Simulation summary

With B2GP-PLYP-D3(BJ)//ωB97X-D3(BJ), we obtain for dissociative electron ionisation of an isolated WF2Cl3 molecule into WF2Cl2⁺, atomic chlorine and 2 outgoing electrons (remark: not checked against measurements) a 0 K thermochemical threshold energy of 11.54 eV.

With r2SCAN+rVV10, we obtain for the reaction Mo(MeCp)(CO)2(NO) → Mo(MeCp)(CO)(NO)* + CO* (Mo(MeCp)(CO)2(NO) = dicarbonyl(methylcyclopentadienyl)(nitrosyl)molybdenum) on bare (111) face of platinum (1.07 nm² cell) (remark: this method missed its lab check on barriers; a lower path may exist; its electronic state is in doubt) an activation energy from the adsorbed state of 0.18 eV and a TS energy relative to separated reactants of -3.11 eV.

With DFT (r2SCAN), we obtain for an O atom (bonded to 2 In and 1 Ga; 2.40 Å from the defect) at interstitial H (charge -1; as H on metal; nearest metals In at 1.8 Å, In at 2.0 Å, Ga at 2.8 Å, In at 3.0 Å and Ga at 3.1 Å) in amorphous In-Ga-O with In:Ga = 3:1 (remark: such values missed their lab check; a learned potential made the glass; usually not the lowest form at this charge) an oxygen-17 quadrupolar coupling C_Q of -3.51 MHz and an electric-field-gradient (EFG) asymmetry η of 0.62.

With ωB97M(2)//PBE0-D3(BJ), we obtain for the gas-phase reaction TaH5 → TaH4 + H (remark: not checked against measurements) a reaction enthalpy for bond cleavage at 298 K of 264.6 kJ mol⁻¹.